1. CHOH* dissociation into CH* and OH* on Ru(10-11): optB88-vdW//rev-vdW-DF2 (remark: not checked against measurements) reaction energy for separately adsorbed reactants and products -1.69 eV